DFT results

- HfNbO4 [P-4m2], -4.5% uniaxial strain along [100]: MACE-MPA-0 (machine-learned potential) average volume per atom 11.0 Å³ per atom
- ScBiSe2Te [R3m]: PBE+D3(BJ) hole effective mass (harmonic mean over directions) 0.417 m0, Hill-averaged shear modulus G_H 24.50 GPa, Young's modulus (Voigt–Reuss–Hill average) 60.66 GPa, elastic constant C11 82.23 GPa, elastic constant C12 22.53 GPa
- WPCl [P-6m2]: rev-vdW-DF2 DOS near E_F (about ±0.2 eV) 0.674 states/eV per atom
- luzonite-type In0.25Ga0.75As, biaxially strained by -2.4% in the (001) plane: HSE06+D3(BJ)-ATM (remark: doubtful: it includes the strain energy of another functional's geometry) energy difference ΔE with respect to the unstrained lattice 3.325 meV/atom
- Pt3Ni4 [C2/m], FM: DFT-PBE theoretical band gap 0.00 eV
- cassiterite (SnO2), at 8 GPa: HSE06@PBE theoretical min. direct gap 2.991 eV [experiment: SnO2 (P42/mnm) at ambient pressure: band gap 3.5 eV (approximate)]
- Pb2AlBiO6 [Fm-3m], at 6 GPa: DFT-PBEsol theoretical min. direct gap 0.376 eV
- GeSi2N4 [P2_1/m], +1% [010] uniaxial strain: DFT-PBEsol maximum first-shell bond length around germanium 1.852 Å, mean transverse strain ε_trans -0.195 %
- Cd2InPO2 [I4/mmm]: DFT-PBE average volume per atom 18.2 Å³ per atom
- Pb2ScNbO6 [P4/mmm]: DFT-PBE ΔE_f -2.28 eV atom⁻¹
- Na2Zn2O3 [P21/c]: DFT-r2SCAN electron band mass 0.27 m0
- wurtzite MgO: SevenNet-l3i5 (machine-learned potential) ΔE_f -2.62 eV atom⁻¹ [experiment: MgO (NaCl type, Fm-3m): formation enthalpy -601.7 kJ/mol (298 K)]
- RbN2 [I4/mmm], -0.75% biaxial strain in the (100) plane: DFT-PBEsol DOS near E_F (about ±0.2 eV) 0.628 states/eV per atom, Fermi-surface average of v_F 3.469 10⁵ m/s, energy difference ΔE with respect to the unstrained lattice 0.400 meV/atom, avg. in-plane stress (+ = tension) -0.368 GPa
- CdSbS2Br [C2/m], +1.5% uniaxial strain along [100]: PET-MAD-S 1.6 (machine-learned potential) energy difference ΔE with respect to the unstrained lattice 0.692 meV/atom, uniaxial stress (+ tensile, − compressive) 0.577 GPa
- TiO2 [Fd-3m], (001) in-plane biaxial strain of +2.25%, no out-of-plane cell relaxation: DFT (LDA) energy difference ΔE with respect to the unstrained lattice 14.20 meV/atom, avg. in-plane stress (+ = tension) 4.322 GPa
- TiVO4, 2D sheet, uniaxial strain ε_yy = +1.5%, y in-plane and ⊥ shortest lattice vector: PW91 theoretical band gap 0.00 eV
- CaB6 [Pm-3m]: DFT-PBEsol ΔE_f -0.39 eV atom⁻¹ [experiment: formation enthalpy -28.6 kcal/mol (298 K)]
- CoNiAl [F-43m]: DFT-PBEsol min. optical phonon freq. at Γ (imag. as negative) 226.0 cm⁻¹
- ordered Zr0.5Ti0.5Si [P2_1/m]: PET-OMat-S (machine-learned potential) average volume per atom 16.4 Å³ per atom
- RuAl2 [I4/mmm], biaxially strained by +1% in the (001) plane: DFT-PBE min. optical phonon freq. at Γ (imag. as negative) 241.8 cm⁻¹
- W3Nb3PtAg [Pmmm]: DFT-PBEsol (remark: without LO-TO splitting) ω_max(Γ) 237 cm⁻¹
- ordered Mg0.25Hg0.375Zn0.375S [P3m1], (0001) in-plane biaxial strain of +2%, no out-of-plane cell relaxation: DFT-PBE average nearest-neighbor distance 2.467 Å, minimum distance from Zn to its nearest neighbors 2.367 Å, maximum first-shell bond length around zinc 2.480 Å
- EuFe2As2 [I4/mmm]: DFT-PBE ΔE_f -0.60 eV atom⁻¹
- ordered In0.5Ga0.5AlO3 [R3]: DFT-HSE06 theoretical band gap 4.66 eV